## BiH2S4Sb in #8
rVV10 results
remark: doubtful: the cell and its end members may not have kept one structure
ΔE_mix vs. C2/m HSbS2 and C2/m HBiS2: 8.360 meV atom⁻¹